Computed values

compound, symmetry, system, method, remark, formation enthalpy [eV/atom]
SbNbTe4, Pmn21, "freestanding sheet, 1L", PBE+D3(BJ), -, -0.02
KRbNiO2, Cmcm, -, r2SCAN, doubtful: it includes the strain energy of another functional's geometry, -1.30